DFT results

1. molecule of CH<sub>4</sub>N<sub>2</sub>S in an aqueous environment, singlet; ligand, in any protonation state: thiourea: B3LYP-D4/C-PCM with no outer waters bond length r(N-H) at the H bearing the most positive charge 1.014 angstrom, ZPE correction 157.9 kJ mol⁻¹
2. H loss from cyclo[CH<sub>2</sub>CH<sub>2</sub>CH<sub>2</sub>CH<sub>2</sub>CH]* to the surface, giving cyclo[CH<sub>2</sub>CH<sub>2</sub>CH<sub>2</sub>CHCH]* + H*, on Al/Co-terminated CoAl(110): harmonic transition-state theory on optB88-vdW//rev-vdW-DF2 (remark: the same calculation in rev-vdW-DF2 missed its lab check on barriers) log10 of the forward rate constant in s⁻¹ at 200 °C 13.0, log10 of the forward rate constant in s⁻¹ at 300 °C 13.0, log10 of the forward rate constant in s⁻¹ at 400 °C 13.1, log₁₀(k_−1/s⁻¹), reverse step, per site with θ = 1 for each reacting adsorbate, T = 300 °C 4.7
3. C solute occupying an interstice in the Σ3 (111)/[1-10] symmetric tilt GB of bcc W, one C atom per 0.17 nm² of boundary, pulled along its normal at 0 K with the lateral lattice held, 30-site bicrystal 4.5 Å across at its narrowest with boundaries 14 Å apart: DFT (r2SCAN) (remark: not checked against measurements) last normal stress before it first gives way 35.2 GPa
4. near-interfacial C-site Si in the SiO<sub>2</sub>/4H-SiC(11-20) system, 3.7 Å into the 4H-SiC from interface 2, at a site bonded to 4 Si: DFT (r2SCAN) (remark: one site in one model; a metastable level in HSE06; includes a wider rearrangement of the stack; not converged with the cell's size; the same calculation in HSE06 missed its lab check) trap energy E<sub>T</sub> − E<sub>V</sub> for the +1/0 transition, with E<sub>V</sub> of 4H-SiC 0.70 eV
5. α-cristobalite SiO2(101) with 4.9 single silanols per nm², reaction O-H* + BCl3 → O-BCl2* + HCl (first ligand exchange), 1.63 nm² cell: r²SCAN+rVV10 (remark: not checked against measurements; other bonds change too) overall reaction energy, from separated reactants to separated products -0.62 eV, pre-desorption reaction energy, from separated reactants to adsorbed products -1.07 eV, E<sub>des</sub> (product) 0.45 eV
6. In-Ga-Zn oxide (amorphous, 2:1:3 metal atomic ratio), In atom (neighbours O at 2.07, 2.18, 2.19, 2.19, 2.32 and 2.52 Å; nearest metal Zn at 2.98 Å; 4.1 Å from the defect) at an O vacancy (charge +1; the missing O was bonded to 1 Ga and 2 Zn; nearest metals Ga at 1.7 Å, Zn at 2.0 Å, Zn at 2.1 Å, Zn at 3.0 Å and Ga at 3.5 Å): LAK on r²SCAN geometries (remark: a learned potential made the glass; this form is never the stable one in HSE06) N<sub>s</sub>↑ − N<sub>s</sub>↓ in the atom's PAW sphere 0.002 electrons, p-projected spin density integrated over the atomic PAW sphere 0.001 electrons, d spin density integrated over the atom's PAW sphere 0.000 electrons
7. the aqueous cleavage of the Si-O bond of Si(OSiH3)(CH3)2-OSiH3 (a cluster model of a low-k organosilicate) by water, 3 further explicit waters, in pure water, associative path: ωB97M-V/C-PCM//B3LYP-D4 (remark: this method missed its lab check) free energy of activation ΔG<sub>act</sub> (25 °C, max. rise from reactants or any prior minimum) 138.1 kJ mol⁻¹, log10 of the per-bond transition state theory rate in s⁻¹ at 25 °C in pure H2O -11.4
8. amorphous In-Ga-Zn oxide (In:Ga:Zn = 4:1:1), O atom (bonded to 3 In and 1 Zn; 3.98 Å from the defect) at an O vacancy (charge +2; the missing O was bonded to 3 In and 1 Ga; nearest metals Ga at 1.6 Å, In at 2.1 Å, In at 2.5 Å, In at 2.8 Å and In at 3.3 Å): DFT (r2SCAN) (remark: not checked against measurements; a learned potential made the glass; without the cell's charged background, about 0.2 eV higher per unit of positive charge; with the core hole its sign may differ) O 1s binding energy shift in the initial-state approximation, relative to the O mean in the pristine film 0.50 eV, O 1s binding energy shift without final-state effects, relative to the same atom in the absence of the defect -0.17 eV
9. polar orthorhombic (space group No. 29) ZrO<sub>2</sub> co-substituted with La (6.25% of cation sites) and Si (3.12% of cation sites) plus compensating O-site vacancies (1.56% of O sites), stress-free, one quasi-random Zr29La2SiO63 cell: DFT (PBEsol) (remark: the cell is held, and may deform if free) mean static relative permittivity at constant strain 32.5, κ along the long axis a (static, fixed strain) 28.6, static relative permittivity ε<sub>r</sub> along the b axis at constant strain 32.2, static relative permittivity ε<sub>r</sub> along the polar c-axis at constant strain 36.6
10. orthorhombic Si<sub>2</sub>N<sub>2</sub>O (Cmc2<sub>1</sub>, No. 36), H interstitial defect complexed with B replacing Si, in its lowest form at each charge: hybrid DFT (HSE06) (remark: the supercell may bias an open shell's anisotropy; a charge isn't stable at this strain; not checked against measurements) ΔE^f (q = +1, E<sub>F</sub> = E<sub>v</sub>, hydrostatic, ΔV/V<sub>0</sub> = +1.5%) 155 meV, strain-induced shift in formation energy under +2% in-plane biaxial strain on (001), q = +1, E<sub>F</sub> = E<sub>VBM</sub> 396 meV, strain-induced shift in formation energy for charge state q = +1 with E<sub>F</sub> at the valence band maximum, uniaxial stress along [100], ε = +1% 87 meV
11. gas-phase reaction CoCl2(PH3) → CoCl2 + PH3: ωB97M(2)//PBE0-D3(BJ) (remark: this method missed its lab check) reaction enthalpy for bond cleavage at 298 K 63.2 kJ mol⁻¹
12. Si-doped Σ19 (116)[1-10] symmetric tilt grain boundary of bcc Mo, substituting for Mo, 3.27 solute atoms per nm²: DFT (r2SCAN) shortest Si-Mo contact 2.50 angstrom, Bader-analysis charge state of the silicon solute (negative = electrons gained) -0.64 e, extra boundary-normal displacement of the grains compared with the clean boundary (positive = expansion) -0.27 angstrom
13. clean Si0.5Ge0.5(001)-2×1, band of the antisymmetric As-H stretch of AsH2 bonded to Si (one mode per cell) at the reacting site after the step AsH3(g) → AsH2* + H* (at the two atoms of one dimer (bare Si and bare Si)), 2.5 nm² cell: r²SCAN+rVV10 (remark: the product may have lower forms) harm. freq. 2148 cm^-1, anharmonic vibrational frequency in the Morse approximation 2068 cm^-1, harmonic frequency of the deuterated isotopologue (D replacing H) 1529 cm^-1
14. gaseous nBuSH, name: 1-butanethiol: ωB97M-V//ωB97X-D3(BJ) (remark: not checked against measurements; spin-contaminated; the ion is at best metastable) vertical detachment energy of the anion (weakly bound fragments) 2.51 eV
15. a parallel bilayer of HfS2 on ZrS2 in AbC AbC stacking, sites lettered from the bottom, anions in capitals, strained to a common lattice: HSE06-D3(BJ) on r²SCAN+rVV10 geometries (remark: not checked against measurements) potential step ΔV (upper minus lower vacuum) 19.0 mV
16. zinc-blende GaP, P vacancy, charge -2, spin 1/2, about C2 symmetry, nucleus: Ga with 3 P at 2.39 to 2.58 Å and 1 Ga at 2.73 Å, 3.25 Å from the atom with the most spin, mean of 2 alike: r²SCAN on HSE06 geometries (remark: this charge is never the stable one; rough, as it's sensitive to the k-mesh; the isotropic part lacks core polarization; in a test radical the isotropic part was over 25% off the all-electron value) isotropic hyperfine parameter a(⁶⁹Ga) 388 MHz, dipolar hyperfine coupling T(⁶⁹Ga) (A∥ = A<sub>iso</sub> + 2T) 11.7 MHz
17. reactant complex of the gas-phase reaction Hf(CH3O)(MeCp)2(CH3) + SiH3NHSiH3 → Hf(N(SiH3)2)(CH3O)(MeCp)2 + CH4, singlet; second reactant: a molecular model of an imide bridge; surface modeled: silicon nitride: ωB97X-D3(BJ) r(H–C) for the bond made in the reaction 2.93 angstrom, MBO(H–C) for the bond formed during the reaction 0.00
18. the gas-phase dissociative electron attachment e⁻ + InH(OEt) → InH⁻ + OEt: CCSD(T)//ωB97X-D3(BJ) (remark: not checked against measurements; a structure keeps a stray imaginary mode) thermodynamic threshold (T = 0 K) 1.54 eV
19. reaction in which H<sub>2</sub>SO<sub>5</sub> in water oxidizes the germanium–silicon bond of the SiGe model cluster GeH<sub>2</sub>(SiH<sub>3</sub>)-SiH<sub>3</sub>, 3 further explicit waters, etchant at 1 mol/L, its parts already together, one-step oxidation: ωB97M-V/C-PCM//B3LYP-D4 (remark: this method missed its lab check; ωB97M-V's barriers for Ge and SiGe are far above those from measured etch rates) free energy of activation ΔG<sub>act</sub> (25 °C, max. rise from reactants or any prior minimum) 142.1 kJ mol⁻¹, log10 of the Eyring rate constant per bond (s⁻¹) at 25 °C and 1 M preassociated etchant -12.1
20. amorphous InGaZnO4 of low density (4.75 g/cm³), O atom (of a hydroxyl; neighbours Ga at 1.81 Å (which has 4 O), Zn at 1.98 Å (4 O); H at 0.966 Å; 0.97 Å from the defect) at interstitial H (charge +1; as a hydroxyl; nearest metals Ga at 2.4 Å, Zn at 2.6 Å, Ga at 3.2 Å, In at 3.2 Å and Ga at 3.4 Å): HSE06 on r²SCAN geometries (remark: such values missed their lab check; a learned potential made the glass; includes a lasting rearrangement of the glass; the sign means little, as η is near 1) ¹⁷O quadrupole coupling C_Q (eQV_zz/h) 7.59 MHz, electric field gradient asymmetry parameter 0.92
21. gas-phase dissociation AlBr3(NCMe) → AlBr3 + MeCN, NCMe: acetonitrile: PBE0-D3(BJ)//ωB97X-D3(BJ) (remark: not checked against measurements) bond cleavage energy at 0 K 1.22 eV
22. hexagonal GaN, B replacing Ga: DD-RSH-CAM stable dopant charge state q (the only one) 0.00 e
23. amorphous In-Ga mixed oxide with a molar In-to-Ga ratio of 3:1, In atom (bonded to 5 O; 3.90 Å from the defect) at an O vacancy holding two H (charge 0; as two H on metals; the missing O was bonded to 1 In and 2 Ga; nearest metals Ga at 1.8 Å, In at 2.2 Å, Ga at 2.5 Å, Ga at 2.9 Å and Ga at 3.5 Å): DFT (r2SCAN) (remark: such values missed their lab check, which had only other elements; a learned potential made the glass) ¹¹⁵In quadrupolar coupling constant C_Q 265 MHz, electric field gradient asymmetry parameter 0.47
24. gaseous Mo(CO)5, name: pentacarbonylmolybdenum: ωB97M-V//ωB97X-D3(BJ) energy change on structural relaxation of the cation after vertical ionization -0.32 eV, change in anion energy upon geometry optimization from the neutral structure -0.15 eV
25. wurtzite Ga0.75Sc0.25N with In on 12.5% of the cation sites, stress-free, one quasi-random Ga30Sc12In6N48 cell, uniform polarization reversal through the layered hexagonal structure: HSE06 on r²SCAN+rVV10 geometries calculated energy band gap (at the transition state) 2.51 eV
26. Ge substituting for one Nb atom at a depth of 3.3 Å in Si-terminated NbSi<sub>2</sub>(10-12): RPBE on rescaled rev-vdW-DF2 geometries (remark: the same calculation in rev-vdW-DF2 missed its lab check on pure metals; metastable, as a structure with a displaced host atom lies lower) substitution energy of Ge for Nb relative to bulk Ge and bulk Nb 3.95 eV, energy of segregation from the corresponding site 4.1 Å deep to this site (negative if favorable) -0.36 eV
27. tetragonal MoSi<sub>2</sub> (I4/mmm, No. 139), Ti replacing Si, rich limits set by the pure elements or spontaneous vacancies, ignoring other compounds: optB86b-vdW on r²SCAN geometries (remark: not checked against measurements; may not be converged with the cell's size) solution energy of Ti under Mo-rich conditions, relative to bulk Ti 0.13 eV, solution energy of Ti under Si-rich conditions, relative to bulk Ti 0.81 eV
28. gas-phase reaction e + Ru(CO)(PH<sub>3</sub>) → PH<sub>3</sub>⁺ + Ru(CO) + 2e: ωB97M-V//ωB97X-D3(BJ) (remark: not checked against measurements; a ground state's spin is unsure) thermodynamic threshold (T = 0 K) 11.07 eV
29. amorphous Al<sub>2</sub>O<sub>3</sub> with 7.2 OH/nm², 1,3-dimethylimidazol-2-ylidene adsorbed, 1.11 nm² cell, gas at 10 Pa: transition-state theory on HSE06-D3(BJ)//r²SCAN+rVV10 (remark: not checked against measurements; one patch of a glass that a learned potential made; the slab has a lower form) log10 θ<sub>mol</sub>,eq (fractional, non-reactive) at 250 °C 0.0
30. gaseous CuCl(C2Me2), name: (2-butyne)chlorocopper: binary-encounter-Bethe (BEB) theory on Hartree-Fock orbitals with an ωB97M-V threshold (remark: not checked against measurements; its ionization threshold is unsure; Hartree-Fock's electronic state may differ from DFT's) peak value of the total electron ionisation cross-section Q<sub>ion</sub> 14.9 Å², electron kinetic energy at the ionisation cross-section peak (E<sub>peak</sub>) 84 eV
31. GaAl7N8 (Cm), Cd on Al's site, an ordered alloy, on the 2a site with 4 N neighbours at a mean 1.90 Å, with the pure elements as reservoirs: r²SCAN with HSE06 band edges (remark: not converged with the cell's size; not checked against measurements) defect formation energy at mid-gap 4.97 eV, energetically most favorable charge state, Fermi level halfway between VBM and CBM -1 e
32. tetragonal Pb<sub>3</sub>Sr<sub>2</sub> (P4/mbm, No. 127), r2SCAN structure: hybrid DFT (HSE06) ⟨v<sub>F</sub>⟩ 7.47 ×10⁵ m/s